First-principles data

[r2SCAN+rVV10] Ag2HgSiTe2S2 (space group C2): modulus of elasticity in shear = 13 GPa, Young's modulus E = 36 GPa
[r2SCAN+rVV10] Y4ThN5 (space group I4/m): modulus of elasticity in shear = 116 GPa, Young's modulus E = 285 GPa
[r2SCAN meta-GGA] ScNi2In2 (space group P-3m1): modulus of elasticity in shear = 54 GPa, Young's modulus E = 139 GPa
[r2SCAN meta-GGA] A15 Nb3Os (space group Pm-3n): modulus of elasticity in shear = 95 GPa, Young's modulus E = 252 GPa
[r2SCAN+rVV10] K6CdBr8 (space group Fm-3m): modulus of elasticity in shear = 8 GPa, Young's modulus E = 22 GPa
[r2SCAN+rVV10] DySbTe2Se (space group R3m): modulus of elasticity in shear = 20 GPa, Young's modulus E = 50 GPa
[r2SCAN+rVV10] Al2CS (space group I-42d): modulus of elasticity in shear = 74 GPa, Young's modulus E = 186 GPa
[r2SCAN meta-GGA] Cr6Ni16Si7 (space group Fm-3m): modulus of elasticity in shear = 100 GPa, Young's modulus E = 255 GPa
[r2SCAN meta-GGA] NaPO3NH3 (space group P6_3): modulus of elasticity in shear = 30 GPa, Young's modulus E = 73 GPa
[r2SCAN meta-GGA] Ta4AlC2 (space group Cmcm): modulus of elasticity in shear = 121 GPa, Young's modulus E = 311 GPa
[r2SCAN meta-GGA] Ti7In3 (space group C2/m): modulus of elasticity in shear = 47 GPa, Young's modulus E = 123 GPa
[r2SCAN+rVV10] Bi4InSe7 (space group P3m1): modulus of elasticity in shear = 19 GPa, Young's modulus E = 48 GPa
[r2SCAN+rVV10] Pb2Mn3O8 (space group C2/m): modulus of elasticity in shear = 40 GPa, Young's modulus E = 103 GPa
[r2SCAN meta-GGA] NaErCl4 (space group P2/c): modulus of elasticity in shear = 10 GPa, Young's modulus E = 27 GPa
[r2SCAN+rVV10] BaPt (space group P63/mmc): modulus of elasticity in shear = 20 GPa, Young's modulus E = 53 GPa
[r2SCAN meta-GGA] PtZnGa (space group Pnma): modulus of elasticity in shear = 49 GPa, Young's modulus E = 131 GPa
[r2SCAN meta-GGA] TiP-type ZrP: modulus of elasticity in shear = 86 GPa, Young's modulus E = 214 GPa
[r2SCAN meta-GGA] Hf4GaC2 (space group R-3m): modulus of elasticity in shear = 100 GPa, Young's modulus E = 244 GPa
[r2SCAN+rVV10] ilmenite NaNbO3: modulus of elasticity in shear = 45 GPa, Young's modulus E = 116 GPa
[r2SCAN meta-GGA] Sc2Rh3Ga (space group P-3m1): modulus of elasticity in shear = 76 GPa, Young's modulus E = 197 GPa
[r2SCAN meta-GGA] Mn2Pd3 (space group C2/m): modulus of elasticity in shear = 59 GPa, Young's modulus E = 154 GPa
[DFT (PBEsol)] NbGe (space group P213): modulus of elasticity in shear = 85 GPa, Young's modulus E = 220 GPa
[r2SCAN+U] YMoO3 (space group Pnma): modulus of elasticity in shear = 71 GPa, Young's modulus E = 190 GPa
[r2SCAN+rVV10] Cs4Mg3Cl10 (space group Cmce): modulus of elasticity in shear = 11 GPa, Young's modulus E = 29 GPa